Si2CN4 (No. 41), uniaxial strain ∥ [010]: +1%, transverse dimensions constant by PBEsol → computed smallest direct gap 4.310 eV
CoNi3PbGe (P3m1) by LDA → net moment 0.00 μB per atom